| crystal | space group | case | theory | remark | result |
|---|---|---|---|---|---|
| Ge2SSe3 | C2 | +1.6% uniaxial strain along [001], other dimensions held | r2SCAN meta-GGA | - | strain energy 0.877 meV/atom; longitudinal stress in uniaxial tension (+) or compression (−) 0.636 GPa |
| tetragonal TiHfSr₃O₇ | I4mm | +2% biaxial strain in (110), no Poisson relaxation | PET-OMAD-S (machine-learned potential) | - | strain energy 10.78 meV/atom; mean in-plane normal stress in the tension-positive convention 6.019 GPa |
| monoclinic Bi₃SbSeTe₅ | Cm | (100)-plane biaxial strain: -1% | PBE+D3 | - | strain energy 1.539 meV/atom; mean in-plane normal stress in the tension-positive convention -0.742 GPa |
| trigonal ordered In₀.₂₅Ga₀.₇₅Se | P3m1 | (0001)-plane biaxial strain: -1.5% | SevenNet-l3i5+D3(BJ) (machine-learned potential) | - | strain energy 3.770 meV/atom; mean in-plane normal stress in the tension-positive convention -1.601 GPa |
| AgCu2Al3 | P2/m | +2.25% shear strain between [100] and [010] | EAM (force field) | doubtful: it relaxed to a cell whose proportions differ from the given one's by over 8% | strain energy 1.064 meV/atom; shearing stress 0.979 GPa |
| cubic Mn₂ZnSe₄ | Fd-3m | [001] axis strained uniaxially by +1% | SevenNet-l3i5 (machine-learned potential) | - | strain energy 0.168 meV/atom; longitudinal stress in uniaxial tension (+) or compression (−) 0.245 GPa |
| HfPbNP | - | two-dimensional structure, strained -3% along both in-plane axes | DFT (PBE) | doubtful | strain energy 10.32 meV/atom; average in-plane stress (tensile positive) -1.850 N/m |
| orthorhombic SnHfO₄ | Cmmm | (001)-plane biaxial strain: +1.6% | CHGNet 0.3.0+D3(BJ) (machine-learned potential) | - | strain energy 5.396 meV/atom; mean in-plane normal stress in the tension-positive convention 4.282 GPa |
| NiFe | R-3m | +1.5% biaxial strain in the (0001) plane | DFT (PBE) | doubtful | strain energy 5.246 meV/atom |
| FeB-type HfSi | - | -3% biaxial strain in (001), no Poisson relaxation | PET-MAD-S 1.6 (machine-learned potential) | - | strain energy 35.63 meV/atom; mean in-plane normal stress in the tension-positive convention -12.18 GPa |
| 2H-WSe₂ | - | [0001] axis strained uniaxially by -2.4% | PBE+D3(BJ) | - | strain energy 2.879 meV/atom; longitudinal stress in uniaxial tension (+) or compression (−) -1.982 GPa |
| trigonal MoZrHf₂N₄ | P3m1 | (0001)-plane biaxial strain: -2% | PET-OMat-S (machine-learned potential) | - | strain energy 10.90 meV/atom; mean in-plane normal stress in the tension-positive convention -7.588 GPa |